* cubic RbBa7Sc4Nb4O24 (space group P-43m), element: O, temperature: 1200, vacancies: 2: PET-MAD, by classical dynamics log₁₀ of the oxygen self-diffusion coefficient (or its upper limit) from molecular dynamics with a universal machine-learning potential at 1200 K with 2% of O sites vacant -7.51 cm²/s, activation energy of oxygen self-diffusion with 2% vacancies on the oxygen sublattice from molecular dynamics with a universal machine-learning interatomic potential 0.69 eV